We ran HSE on a (110)-oriented Ru2Co2CuAl5 surface in P4/mmm (8.4 Å thick) and found that its work function Φ is 4.8 eV.

We ran r²SCAN on a (010)-oriented VCoGe surface in Pnma (3.6 Å thick) and found that its ⟨d_NN⟩ is 2.299 Å, its distance between the top and bottom atomic planes of the slab is 2.770 Å and its smallest interatomic separation is 2.265 Å.